{"formula": "Mn6FeCo", "sg": "P4/mmm, #123", "xc": "r²SCAN", "electrons per atom (filled shells, Mn 3d)": 5.7, "band centre from the Fermi level (filled shells, Mn 3d) [eV]": -3.21, "electrons per atom (filled shells, Fe 3d)": 7.0, "band centre from the Fermi level (filled shells, Fe 3d) [eV]": -1.51, "electrons per atom (filled shells, Co 3d)": 7.9, "band centre from the Fermi level (filled shells, Co 3d) [eV]": -2.27}